Simulation summary

tetragonal (P42/nmc) Hf<sub>0.5</sub>Zr<sub>0.5</sub>O<sub>2</sub> doped with 6.25 at.% Ti (cation basis), in-plane lattice fixed to the polar phase's (001) plane at +1% biaxial strain, most stable orientation of this phase, one Hf<sub>15</sub>Zr<sub>15</sub>Ti<sub>2</sub>O<sub>64</sub> special quasirandom structure by r2SCAN+rVV10 (remark: the tetragonal cell is distorted, and is tetragonal only on average) -> effective coordination number of Ti 4.5, mean bond length of Ti 1.900 Å, effective coordination number of Hf 6.1, mean bond length of Hf 2.113 Å, effective coordination number of Zr 6.4, mean bond length of Zr 2.139 Å
polar orthorhombic (Pca21) ZrO2 with Ti on 6.25% of the cation sites, clamped to the polar phase's (001) plane at +3% biaxial strain, in its own lowest orientation, one quasi-random Zr30Ti2O64 cell by r2SCAN+rVV10 -> effective coordination number of Ti 5.4, mean bond length of Ti 1.975 Å, effective coordination number of Zr 6.3, mean bond length of Zr 2.144 Å, effective coordination number of O 3.1, mean bond length of O 2.130 Å
monoclinic (P21/c) HfO2 with Ti on 6.25% of the cation sites, clamped to the polar phase's (111) plane at +3% biaxial strain, in its own lowest orientation, one quasi-random Hf30Ti2O64 cell by r2SCAN+rVV10 -> effective coordination number of Ti 6.0, mean bond length of Ti 2.022 Å, effective coordination number of Hf 6.7, mean bond length of Hf 2.126 Å, effective coordination number of O 3.4, mean bond length of O 2.117 Å